First-principles data

Crystal  System  Functional  Remark  Result
thermal ALD of NiSi on Ni/Si-terminated NiSi(111) from NiCl2, then SiHCl3, then H2  doses: 10 Pa for 2 s then 100 Pa for 10 s then 100 Pa for 10 s, with 5 s purges  a mean-field microkinetic model on r2SCAN+rVV10//rev-vdW-DF2 (worse than guessing on published processes)  this model missed its lab check; growth from the precursor alone may be false; self-limited growth, off the film's composition; the amount may depend on the film's assumed reach  net growth per cycle (GPC) of Ni at 200 °C 6.5 atoms/nm²; net growth per cycle (GPC) of Si at 200 °C 3.2 atoms/nm²; net growth per cycle (GPC) of Ni at 300 °C 10 atoms/nm²; net growth per cycle (GPC) of Si at 300 °C 5.5 atoms/nm²; net growth per cycle (GPC) of Ni at 400 °C 17 atoms/nm²; net growth per cycle (GPC) of Si at 400 °C 9.8 atoms/nm²
AB-type thermal ALD process (A = NiCp2, B = SiH₄) for NiSi₂ on the Si-terminated NiSi₂(111) surface  doses: 10 Pa for 2 s then 100 Pa for 10 s, with 5 s purges  a mean-field microkinetic model on r2SCAN+rVV10//rev-vdW-DF2 (worse than guessing on published processes)  this model missed its lab check; growth from the precursor alone may be false; the model has no sink for the precursor's carbon, so any that stays limits growth; self-limited growth, off the film's composition  net growth per cycle (GPC) of Ni at 200 °C 0.72 atoms/nm²; net growth per cycle (GPC) of Si at 200 °C 0.36 atoms/nm²; net growth per cycle (GPC) of Ni at 300 °C 3.5 atoms/nm²; net growth per cycle (GPC) of Si at 300 °C 3.9 atoms/nm²
thermal ALD of Ni2Si on Ni-terminated δ-Ni2Si(100) (axes b < a < c) from NiCp2, then SiCl4, then H2  doses: 10 Pa for 2 s then 100 Pa for 10 s then 100 Pa for 10 s, with 5 s purges  a mean-field microkinetic model on optB88-vdW//rev-vdW-DF2 (worse than guessing on published processes)  this model missed its lab check; the model has no sink for the precursor's carbon, so any that stays limits growth; self-limited growth  net growth per cycle (GPC) of Ni at 400 °C 1.6 atoms/nm²; net growth per cycle (GPC) of Si at 400 °C 0.63 atoms/nm²